First-principles data

We ran optB88-vdW//PBE0-D3(BJ) on the gas-phase reaction Al(N(CH3)2)(C2H5)2 → AlH(N(CH3)2)(C2H5) + C2H4 (remark: the same calculation in ωB97M-V missed its lab check) and found that its reaction enthalpy at 298 K is 107.1 kJ/mol.
We ran rev-vdW-DF2//PBE0-D3(BJ) on the gas-phase reaction WO2Br2 → WO2Br + Br (remark: not checked against measurements) and found that its reaction enthalpy at 298 K is 393.1 kJ/mol.
When the gas-phase conversion of ZrCl₄ to Zr(OOH)Cl₃ via protonolysis by H₂O₂ with release of HCl is calculated with r2SCAN-D4//ωB97X-D3(BJ) (remark: the same calculation in ωB97M-V missed its lab check on transition metals' reaction enthalpies), the reaction enthalpy at 298 K is -5.3 kJ/mol.
When the gas-phase protolysis CoCp(CO)2 + N2H4 → Co(NH2NH)(CO)2 + CpH is calculated with PBE0-D3(BJ)//ωB97X-D3(BJ) (remark: the same calculation in ωB97M-V missed its lab check on transition metals' reaction enthalpies), the reaction enthalpy at 298 K is 108.4 kJ/mol.